Calculated properties

DFT (r2SCAN) predicts that Ga5As3Te3 in Pc has a magnetic moment of 0.0 μB per atom. DD-r²SCANH with spin-orbit coupling gives Cd2Si2AsP3 in C2 a minimum direct energy gap less the fundamental gap with the dielectric-dependent hybrid DD-r²SCANH of 0.00 eV. RPBE gives Sr2NiGe3(010) surface in Fmmm a DFT-RPBE adsorption energy Ead of molecularly adsorbed N2 of -0.31 eV. DFT (r2SCAN) predicts that La3IrCd3 in R-3 has a B0 of 45 GPa. DFT (r2SCAN) gives ScWSi(0001) surface in P-62m a γ_surf of 2.2 J/m^2. r²SCAN+rVV10 gives SrTiSi2O7 in Cmcm an average volume per atom of 12 Å3/atom. r²SCAN+U predicts that La16Ni7MnIr8O48 in P-1 has a crystal density of 8.31 g/cm^3 and a decomposition energy (negative if stable) of 11 meV/atom. DFT (r2SCAN) predicts that a single hydrogen impurity atom in Nb5C2 in C2/c has a C-site substitutional solution enthalpy of H of -0.06 eV, an E_sol(H_C) at the solubility limit of 0.55 eV and a misfit volume of substitutional hydrogen on the carbon sublattice of -2.3 Å3. DFT (r2SCAN) gives PbBi8Ge5O24 in I-4 an average volume per atom of 16 Å3/atom. r²SCAN+rVV10 gives ordered Cd0.25Zn0.75S(110) surface in I-42m an ionization potential (semilocal DFT) of 6.30 eV and a CBM depth below vacuum (semi-local functional) of 3.96 eV. DFT (r2SCAN) predicts that Ba2LuCuO4 in P4/mmm has a ΔEf of -2.7 eV/atom. r²SCAN+U predicts that monoclinic LiMnO2 has a magnetic moment of 0.0 μB per atom.